Calculated properties

With r2SCAN, we obtain for Ga-III(110) surface (thickness t = 14.0 Å) a surface energy of 0.59 J/m². As measured, Ga (Cmce) has a mean surface energy of 0.77 J/m² (293 K).

Calculations on the (11-20) surface of RbGaSbH (space group P3m1) (10.9 Å film) with LDA yield an ionization potential of 4.16 eV.

With PET-OMAD-S (machine-learned potential), we obtain for MgHf4In5 (space group P4/mmm) a lowest optical phonon at the zone centre (negative if imaginary) of 25.33 cm⁻¹.

Calculations on a sheet of AgC2S2O6F6 (space group P-1) (1 layer) with rVV10 yield a cleavage energy of 0.15 J/m².